At the r²SCAN on HSE06 geometries level, the vacancy-vacancy pair (V_{O}–V_{O}) in monoclinic hafnium dioxide (charge -3, spin 1/2, on the O site with 4 Hf at a mean 2.20 Å and the O site with 4 Hf at a mean 2.20 Å, about Ci symmetry, nucleus: O with 3 Hf at 2.03 to 2.15 Å, 3.58 Å from the atom with the most spin, mean of 2 alike) shows a ¹⁷O quadrupole coupling constant of -0.68 MHz and a N↑ − N↓ in the atom's Voronoi cell of 0.013 electrons.

According to optB88-vdW//rev-vdW-DF2, CF2O(ads) → CFO(ads) + F(ads) on the Rh(111) surface (remark: the same calculation in rev-vdW-DF2 missed its lab check; no saddle was found on the path) has a maximum energy along the proposed reaction path, relative to the adsorbed reactant of 0.10 eV and an E_max(proposed path) − E(gas-phase reactant) of -0.51 eV.

According to RPBE ΔSCF on r²SCAN+rVV10 geometries, an O atom (in CO; bonded to C, and to 2 Mo of the surface; one of 2 alike) of the adsorbed product of the step Co(C5H5)(CO)* → Co(C5H5)* + CO* (earlier: CoCp(CO)2 dissociates at its bond to CO) on adsorbate-free Mo (110) facet (θ = 0.89 nm⁻²) (remark: not checked against measurements; the product may have lower forms) has a core-level O 1s binding-energy shift (relative to O bonded to C in gaseous CoCp(CO)2, after adding the adsorbate-free surface's work function) of -2.80 eV.

At the ωB97M-V//ωB97X-D3(BJ) level, gaseous HfCp2Cl (name: chlorobis(cyclopentadienyl)hafnium) shows a Hf 5d component of the MO emptied upon vertical ionization of 69 %, a Hf 6s component of the MO emptied upon vertical ionization of 13 %, a C 2p component of the MO emptied upon vertical ionization of 12 %, an ionized-orbital character not attributable to occupied free-atom shells (vertical ionization) of 5 % and an rms radius of the hole orbital for vertical ionization of 1.8 angstrom.

According to LAK on r²SCAN geometries, an O atom (bonded to 2 Ga and 1 Zn; 3.88 Å from the defect) at interstitial H (charge -1; as a hydroxyl; nearest metals In at 2.4 Å, Zn at 2.5 Å, Ga at 2.6 Å, Zn at 2.9 Å and In at 3.0 Å) in amorphous InGaZnO4 (remark: such values missed their lab check; a learned potential made the glass; the structure isn't a minimum in HSE06; it may ionize in a larger cell; metals trap two of the electrons, and in HSE06 such forms are almost never as stable as charge +1) has a ¹⁷O C_Q of 4.96 MHz.

According to LAK on r²SCAN geometries, an O atom (neighbours Ga at 1.91 Å (which has 5 O), Zn at 2.08 Å (4 O), Zn at 2.09 Å (4 O), In at 2.21 Å (6 O); 2.25 Å from the defect) at an O vacancy (charge +2; the missing O was bonded to 1 In, 1 Ga and 2 Zn; nearest metals Zn at 1.7 Å, In at 2.3 Å, Ga at 2.5 Å, Zn at 3.1 Å and Zn at 3.3 Å) in amorphous 1:1:2 indium-gallium-zinc oxide (remark: such values missed their lab check; a learned potential made the glass; includes a lasting rearrangement of the glass) has a ¹⁷O C_Q of -1.71 MHz and an electric field gradient asymmetry parameter of 0.55.

At the HSE06 on r²SCAN geometries level, an O atom (bonded to 3 In and 1 Ga; 3.03 Å from the defect) at an O vacancy (charge 0; the missing O was bonded to 3 In; nearest metals In at 1.9 Å, In at 1.9 Å, In at 2.0 Å, Ga at 3.5 Å and In at 3.8 Å) in amorphous 3:1:1 indium-gallium-zinc oxide (remark: such values missed their lab check; a learned potential made the glass) shows a ¹⁷O C_Q of -2.78 MHz.

According to r²SCAN+rVV10, the reaction Si-F + HCl → Si-Cl + HF of one molecule with one Si-F bond in fluorine-doped silicate glass (SiOF) with 7 at% F (Si36F8O68 supercell) (at one 1.58 Å bond picked for a low product, with the attacked Si bonded to 1 F and 3 O, and the leaving F to 1 Si, in the product) (remark: the glass is a bond-switching model) has an attacked-Si Bader charge of 3.21 e and a Bader charge on the Cl atom of the molecule of -0.75 e.